DFT results

Si(CH3)2(OH)–OSiH3 + H3PO4·H3O⁺ (aqueous Si–O cleavage, low-k OSG cluster model), with 3 extra waters treated explicitly, 1 mol L⁻¹ preassembled etchant, direct pathway involving no adduct / PBE0-D3(BJ)/SMD//B3LYP-D4 (remark: this method missed its lab check; the change with temperature is unreliable) / log10 of the Eyring rate per bond in s⁻¹ (80 °C, 1 mol/L of preassociated etchant) -1.5 / log10 of the Eyring rate per bond in s⁻¹ (160 °C, 1 mol/L of preassociated etchant) -0.8
Si(NH2)2(OH)-NHSiH3 + HF reaction in water (Si–N bond breaking, silicon nitride cluster model), 2 additional explicit water molecules, 1 M etchant, associative mechanism / r2SCAN-D4/SMD//B3LYP-D4 (remark: this method missed its lab check; the change with temperature is unreliable; probably overstates the barrier, as another protonated group would leave first; a deeper minimum may come first, from which it would be higher; ωB97M-V's Si-N barriers are far below those from measured etch rates) / log10 of the Eyring rate per bond in s⁻¹ (80 °C, 1 mol/L of etchant) 6.3
splitting of the silicon–bromine bond of Si(SiH3)3–Br (a cluster mimicking silicon etched with a halogen) by OH⁻ in water, adduct-free direct pathway, 1 M etchant, 2 added explicit waters / LC-ωPBE-D3(BJ)/SMD//B3LYP-D4 (remark: this method missed its lab check; the change with temperature is unreliable; rough, as its top isn't a saddle) / log10 of the Eyring rate per bond in s⁻¹ (80 °C, 1 mol/L of etchant) 5.9
Si–N bond cleavage in the silicon nitride cluster model Si(NH2)F2-N(SiH3)2 by two HF molecules in aqueous solution, extra explicit H2O: 3, etchant: 1 mol/L, preassociated, mechanism: associative / LC-ωPBE-D3(BJ)/SMD//B3LYP-D4 (remark: this method missed its lab check; the change with temperature is unreliable; rough, as its top isn't a saddle; ωB97M-V's Si-N barriers are far below those from measured etch rates) / log10 of the Eyring rate per bond in s⁻¹ (80 °C, 1 mol/L of preassociated etchant) 5.5
Si–C bond cleavage in the SiC or SiCO cluster model SiF3-CH2CH2SiH3 by OH⁻ in aqueous solution, 3 additional explicit water molecules, 1 M etchant, associative mechanism / r2SCAN-D4/SMD//B3LYP-D4 (remark: this method missed its lab check; the change with temperature is unreliable) / log10 of the Eyring rate per bond in s⁻¹ (80 °C, 1 mol/L of etchant) -5.9
aqueous cleavage of the Si-O bond of Si(CH3)2-O in the ring Si(CH3)2O(SiH2O) (a cluster model of a low-k organosilicate) by water, +3 explicit H2O, pure H2O, associative / r2SCAN-D4/SMD//B3LYP-D4 (remark: this method missed its lab check; the change with temperature is unreliable) / log10 of the Eyring rate per bond in s⁻¹ (80 °C, in pure water) 4.7 / log10 of the Eyring rate per bond in s⁻¹ (160 °C, in pure water) 4.7
neutral Zr–O bond hydrolysis in Zr(OH)3–OZr(OH)3 (ZrO2 cluster model) in water, cluster-continuum, 1 added explicit waters, pure H2O, hydrolysis path / LC-ωPBE-D3(BJ)/SMD//B3LYP-D4 (remark: this method missed its lab check; the change with temperature is unreliable; the metal has fewer neighbors than in many solids, so may react far more easily than its film; the metal may hold too few waters; ωB97M-V's barriers on metals are below measured ones; forms with a further bridge, which can be much lower, were left out) / log10 of the Eyring rate per bond in s⁻¹ (80 °C, in pure water) 5.6 / log10 of the Eyring rate per bond in s⁻¹ (160 °C, in pure water) 7.0
Zn-Te bond breaking by acid hydrolysis (H3O⁺, aqueous) in the Zn(OH)(H2O)2-TeH cluster model of ZnTe, hydrolysis reaction, 3 additional explicit waters, etchant concentration 1 mol/L / PBE0-D3(BJ)/SMD//B3LYP-D4 (remark: this method missed its lab check; the change with temperature is unreliable; the metal has fewer neighbors than in many solids, so may react far more easily than its film; the metal may hold too few waters; ωB97M-V's barriers on metals are below measured ones) / log10 of the Eyring rate per bond in s⁻¹ (80 °C, 1 mol/L of etchant) 5.5 / log10 of the Eyring rate per bond in s⁻¹ (160 °C, 1 mol/L of etchant) 7.0
reaction of the SiGe model cluster GeH3-SiH3 with OH⁻ and N(CH3)4⁺ in water that breaks the Ge–Si bond, with 3 extra waters treated explicitly, 1 mol L⁻¹ preassembled etchant, direct pathway involving no adduct / LC-ωPBE-D3(BJ)/SMD//B3LYP-D4 (remark: this method missed its lab check; the change with temperature is unreliable; ωB97M-V's barriers for Ge and SiGe are far above those from measured etch rates) / log10 of the Eyring rate per bond in s⁻¹ (80 °C, 1 mol/L of preassociated etchant) -5.8
water-induced Si–C bond rupture facilitated by aqueous NH3 in the organosilicate low-k model compound Si(OH)F2-CH3, 3 additional explicit water molecules, 1 M etchant, associative mechanism / ωB97M-V/C-PCM//B3LYP-D4 (remark: this method missed its lab check; the change with temperature is unreliable) / log10 of the Eyring rate per bond in s⁻¹ (80 °C, 1 mol/L of etchant) -11.6
the aqueous oxidation of the Si-H bond of Si(OH)3-H by H2O2 with NH3, 3 further explicit waters, etchant at 1 mol/L, its parts already together, multistep oxidation / r2SCAN-D4/SMD//B3LYP-D4 (remark: this method missed its lab check; the change with temperature is unreliable) / log10 of the Eyring rate per bond in s⁻¹ (80 °C, 1 mol/L of preassociated etchant) 5.4
aqueous cleavage of the Si-H bond of Si-H on the dimer of a nine-atom cage cut from Si(100) and capped with H (a cluster model of silicon) by NH2O⁻, 3 additional explicit water molecules, 1 M etchant, associative mechanism / LC-ωPBE-D3(BJ)/SMD//B3LYP-D4 (remark: this method missed its lab check; the change with temperature is unreliable) / log10 of the Eyring rate per bond in s⁻¹ (80 °C, 1 mol/L of etchant) -0.8